{"compound": "CoPd5P", "space_group": "P4/mmm", "method": "DFT-r2SCAN", "Drude plasma frequency [eV]": 4.55, "root-mean-square Fermi velocity [×10⁵ m/s]": 6.54, "λ × ρ0 [×10⁻¹⁶ Ω m²]": 16.5, "lowest plasma frequency ωp [eV]": 4.43, "largest principal plasma frequency [eV]": 4.60, "product of resistivity and electron mean free path along the most favourable axis [×10⁻¹⁶ Ω m²]": 16.3}
{"compound": "PdVTe4", "space_group": "Cm", "method": "r²SCAN+rVV10", "Drude plasma frequency [eV]": 2.11, "root-mean-square Fermi velocity [×10⁵ m/s]": 3.29, "λ × ρ0 [×10⁻¹⁶ Ω m²]": 40.1, "lowest plasma frequency ωp [eV]": 1.65, "largest principal plasma frequency [eV]": 2.44, "product of resistivity and electron mean free path along the most favourable axis [×10⁻¹⁶ Ω m²]": 32.7}
{"compound": "Ca8Ni2Zn", "space_group": "Cm", "method": "DFT-r2SCAN", "Drude plasma frequency [eV]": 2.18, "root-mean-square Fermi velocity [×10⁵ m/s]": 2.77, "λ × ρ0 [×10⁻¹⁶ Ω m²]": 31.3, "lowest plasma frequency ωp [eV]": 2.05, "largest principal plasma frequency [eV]": 2.33, "product of resistivity and electron mean free path along the most favourable axis [×10⁻¹⁶ Ω m²]": 27.7}
{"compound": "MnZn3", "space_group": "P6_3/mmc", "method": "DFT-r2SCAN", "Drude plasma frequency [eV]": 6.89, "root-mean-square Fermi velocity [×10⁵ m/s]": 7.99, "λ × ρ0 [×10⁻¹⁶ Ω m²]": 9.77, "lowest plasma frequency ωp [eV]": 6.80, "largest principal plasma frequency [eV]": 7.08, "product of resistivity and electron mean free path along the most favourable axis [×10⁻¹⁶ Ω m²]": 8.81}
{"compound": "Sc2NiP2", "space_group": "P6_3/mmc", "method": "DFT-r2SCAN", "Drude plasma frequency [eV]": 2.70, "root-mean-square Fermi velocity [×10⁵ m/s]": 3.56, "λ × ρ0 [×10⁻¹⁶ Ω m²]": 25.7, "lowest plasma frequency ωp [eV]": 1.76, "largest principal plasma frequency [eV]": 3.06, "product of resistivity and electron mean free path along the most favourable axis [×10⁻¹⁶ Ω m²]": 20.0}
{"compound": "La2Ni3", "space_group": "Cmce", "method": "DFT-r2SCAN", "Drude plasma frequency [eV]": 2.86, "root-mean-square Fermi velocity [×10⁵ m/s]": 2.62, "λ × ρ0 [×10⁻¹⁶ Ω m²]": 16.8, "lowest plasma frequency ωp [eV]": 2.71, "largest principal plasma frequency [eV]": 3.01, "product of resistivity and electron mean free path along the most favourable axis [×10⁻¹⁶ Ω m²]": 15.9}
{"compound": "Ca2PdPt4Sn3", "space_group": "P-4m2", "method": "DFT-r2SCAN", "Drude plasma frequency [eV]": 3.82, "root-mean-square Fermi velocity [×10⁵ m/s]": 5.66, "λ × ρ0 [×10⁻¹⁶ Ω m²]": 19.9, "lowest plasma frequency ωp [eV]": 3.81, "largest principal plasma frequency [eV]": 3.84, "product of resistivity and electron mean free path along the most favourable axis [×10⁻¹⁶ Ω m²]": 19.5}
{"compound": "Ca3Pt4Si4", "space_group": "Immm", "method": "DFT-r2SCAN", "Drude plasma frequency [eV]": 4.10, "root-mean-square Fermi velocity [×10⁵ m/s]": 5.71, "λ × ρ0 [×10⁻¹⁶ Ω m²]": 17.4, "lowest plasma frequency ωp [eV]": 2.77, "largest principal plasma frequency [eV]": 4.79, "product of resistivity and electron mean free path along the most favourable axis [×10⁻¹⁶ Ω m²]": 13.3}
{"compound": "La4Zn3In5", "space_group": "Pm", "method": "DFT-r2SCAN", "Drude plasma frequency [eV]": 2.00, "root-mean-square Fermi velocity [×10⁵ m/s]": 2.86, "λ × ρ0 [×10⁻¹⁶ Ω m²]": 39.5, "lowest plasma frequency ωp [eV]": 1.47, "largest principal plasma frequency [eV]": 2.31, "product of resistivity and electron mean free path along the most favourable axis [×10⁻¹⁶ Ω m²]": 32.1}
{"compound": "ScPtCuAl", "space_group": "F-43m", "method": "DFT-r2SCAN", "Drude plasma frequency [eV]": 5.34, "root-mean-square Fermi velocity [×10⁵ m/s]": 6.24, "λ × ρ0 [×10⁻¹⁶ Ω m²]": 11.1}
{"compound": "Co6AuP4", "space_group": "P-6m2", "method": "DFT-r2SCAN", "Drude plasma frequency [eV]": 2.27, "root-mean-square Fermi velocity [×10⁵ m/s]": 2.92, "λ × ρ0 [×10⁻¹⁶ Ω m²]": 33.1, "lowest plasma frequency ωp [eV]": 2.18, "largest principal plasma frequency [eV]": 2.43, "product of resistivity and electron mean free path along the most favourable axis [×10⁻¹⁶ Ω m²]": 25.6}
{"compound": "Ni5As", "space_group": "C2/m", "method": "DFT-r2SCAN", "Drude plasma frequency [eV]": 2.32, "root-mean-square Fermi velocity [×10⁵ m/s]": 1.47, "λ × ρ0 [×10⁻¹⁶ Ω m²]": 15.0, "lowest plasma frequency ωp [eV]": 1.98, "largest principal plasma frequency [eV]": 2.63, "product of resistivity and electron mean free path along the most favourable axis [×10⁻¹⁶ Ω m²]": 12.3}
{"compound": "Eu2Co2O2SeS", "space_group": "P3m1", "method": "DFT-r2SCAN", "Drude plasma frequency [eV]": 0.58, "root-mean-square Fermi velocity [×10⁵ m/s]": 0.82, "λ × ρ0 [×10⁻¹⁶ Ω m²]": 155, "lowest plasma frequency ωp [eV]": 0.56, "largest principal plasma frequency [eV]": 0.62, "product of resistivity and electron mean free path along the most favourable axis [×10⁻¹⁶ Ω m²]": 143}
{"compound": "TaMo3Se2S6", "space_group": "Pmm2", "method": "r²SCAN+rVV10", "Drude plasma frequency [eV]": 1.63, "root-mean-square Fermi velocity [×10⁵ m/s]": 3.02, "λ × ρ0 [×10⁻¹⁶ Ω m²]": 56.3, "lowest plasma frequency ωp [eV]": 1.00, "largest principal plasma frequency [eV]": 2.14, "product of resistivity and electron mean free path along the most favourable axis [×10⁻¹⁶ Ω m²]": 32.0}
{"compound": "Zn2GeAs3", "space_group": "Cc", "method": "DFT-r2SCAN", "Drude plasma frequency [eV]": 3.19, "root-mean-square Fermi velocity [×10⁵ m/s]": 4.96, "λ × ρ0 [×10⁻¹⁶ Ω m²]": 26.2, "lowest plasma frequency ωp [eV]": 2.76, "largest principal plasma frequency [eV]": 3.62, "product of resistivity and electron mean free path along the most favourable axis [×10⁻¹⁶ Ω m²]": 20.0}
{"compound": "NbRu6Al5", "space_group": "Immm", "method": "DFT-r2SCAN", "Drude plasma frequency [eV]": 4.11, "root-mean-square Fermi velocity [×10⁵ m/s]": 3.69, "λ × ρ0 [×10⁻¹⁶ Ω m²]": 12.2, "lowest plasma frequency ωp [eV]": 3.38, "largest principal plasma frequency [eV]": 4.52, "product of resistivity and electron mean free path along the most favourable axis [×10⁻¹⁶ Ω m²]": 10.8}
{"compound": "BaY2Pt9", "space_group": "R-3m", "method": "DFT-r2SCAN", "Drude plasma frequency [eV]": 3.47, "root-mean-square Fermi velocity [×10⁵ m/s]": 3.65, "λ × ρ0 [×10⁻¹⁶ Ω m²]": 15.8, "lowest plasma frequency ωp [eV]": 2.66, "largest principal plasma frequency [eV]": 3.81, "product of resistivity and electron mean free path along the most favourable axis [×10⁻¹⁶ Ω m²]": 13.3}
{"compound": "ScRh3Zn2", "space_group": "P-3m1", "method": "DFT-r2SCAN", "Drude plasma frequency [eV]": 5.43, "root-mean-square Fermi velocity [×10⁵ m/s]": 6.01, "λ × ρ0 [×10⁻¹⁶ Ω m²]": 10.3, "lowest plasma frequency ωp [eV]": 5.14, "largest principal plasma frequency [eV]": 5.58, "product of resistivity and electron mean free path along the most favourable axis [×10⁻¹⁶ Ω m²]": 9.96}
{"compound": "TaV2Co5", "space_group": "I4/mmm", "method": "DFT-r2SCAN", "Drude plasma frequency [eV]": 2.97, "root-mean-square Fermi velocity [×10⁵ m/s]": 2.34, "λ × ρ0 [×10⁻¹⁶ Ω m²]": 15.1, "lowest plasma frequency ωp [eV]": 2.81, "largest principal plasma frequency [eV]": 3.04, "product of resistivity and electron mean free path along the most favourable axis [×10⁻¹⁶ Ω m²]": 14.0}
{"compound": "Y4Rh3Bi8", "space_group": "P-4m2", "method": "r²SCAN+rVV10", "Drude plasma frequency [eV]": 4.04, "root-mean-square Fermi velocity [×10⁵ m/s]": 5.08, "λ × ρ0 [×10⁻¹⁶ Ω m²]": 17.8, "lowest plasma frequency ωp [eV]": 1.51, "largest principal plasma frequency [eV]": 4.83, "product of resistivity and electron mean free path along the most favourable axis [×10⁻¹⁶ Ω m²]": 12.7}
{"compound": "MnP-type tungsten monophosphide", "method": "DFT-r2SCAN", "Drude plasma frequency [eV]": 3.66, "root-mean-square Fermi velocity [×10⁵ m/s]": 4.44, "λ × ρ0 [×10⁻¹⁶ Ω m²]": 17.3, "lowest plasma frequency ωp [eV]": 2.78, "largest principal plasma frequency [eV]": 4.18, "product of resistivity and electron mean free path along the most favourable axis [×10⁻¹⁶ Ω m²]": 13.2}
{"compound": "TiNbCr4", "space_group": "F-43m", "method": "DFT-r2SCAN", "Drude plasma frequency [eV]": 4.52, "root-mean-square Fermi velocity [×10⁵ m/s]": 4.37, "λ × ρ0 [×10⁻¹⁶ Ω m²]": 10.9}
{"compound": "Ti3Rh", "space_group": "Cmcm", "method": "DFT-r2SCAN", "Drude plasma frequency [eV]": 2.88, "root-mean-square Fermi velocity [×10⁵ m/s]": 2.75, "λ × ρ0 [×10⁻¹⁶ Ω m²]": 18.7, "lowest plasma frequency ωp [eV]": 2.76, "largest principal plasma frequency [eV]": 3.11, "product of resistivity and electron mean free path along the most favourable axis [×10⁻¹⁶ Ω m²]": 15.1}
{"compound": "SrLaIr4Ge4", "space_group": "P4/mmm", "method": "DFT-r2SCAN", "Drude plasma frequency [eV]": 3.90, "root-mean-square Fermi velocity [×10⁵ m/s]": 5.33, "λ × ρ0 [×10⁻¹⁶ Ω m²]": 18.7, "lowest plasma frequency ωp [eV]": 3.19, "largest principal plasma frequency [eV]": 5.02, "product of resistivity and electron mean free path along the most favourable axis [×10⁻¹⁶ Ω m²]": 11.3}